DFT results

Compound  Space group  System  Theory  Result  experiment
Sc2Al  P63/mmc  -  GGA-PBE  lattice constant a 4.900 Å; lattice constant c 6.160 Å  a = 4.888, c = 6.166 Å (Ni2In type, powder, X-ray diffraction)
CoNi2Cu  Pmm2  -  GGA-PBEsol  lattice constant a 2.452 Å; lattice constant b 3.521 Å; lattice constant c 4.920 Å; density 9.380 g/cm³; mean distance to the nearest neighbour 2.427 Å; shortest distance between two atoms 2.413 Å  -
MnBi2Se2Te2  -  Ge atom occupying a Bi lattice site in a sheet, 1 in 8  GGA-PBE  lattice constant a 4.173 Å; height between the outermost atoms 10.81 Å; mean distance from the doped site to its 3 nearest neighbours 2.670 Å; change in area per atom -2.766 %  -
Cu2InAlO4  P-3m1  -  r²SCAN  lattice constant a 3.067 Å; lattice constant c 11.54 Å; density 5.880 g/cm³; mean distance to the nearest neighbour 1.897 Å; shortest distance between two atoms 1.841 Å  -